First-principles data

Ga5HfMg2 [#2], neutral Ga_{i} center, supercell of 32 atoms by r²SCAN -> max. displacement of host atoms 1.161 angstrom
ordered La7In0.5Al0.5 [#123], neutral O_{i} center, supercell of 32 atoms by r²SCAN -> max. displacement of host atoms 0.160 angstrom
PtZr4Si [#124], neutral Pt_{i} center, supercell of 24 atoms by r²SCAN -> max. displacement of host atoms 0.666 angstrom
BaP2O4H4 [#68], neutral Cu_{i} center, supercell of 44 atoms by r2SCAN+D3(BJ) -> max. displacement of host atoms 0.584 angstrom
MgCd2S2Te [P3m1], neutral O interstitial, 24-atom cell by r²SCAN -> max. displacement of host atoms 1.562 angstrom
ordered Sn0.5Ge0.5O2 [#12], neutral Ge_{i} center, supercell of 36 atoms by HSE06 -> max. displacement of host atoms 3.056 angstrom
Mg6CrMnO8 [P4/mmm], neutral O interstitial, 32-atom cell by r²SCAN -> max. displacement of host atoms 0.487 angstrom
CaFe4Al8 [C2/m], neutral N interstitial, 26-atom cell by PBEsol -> max. displacement of host atoms 0.064 angstrom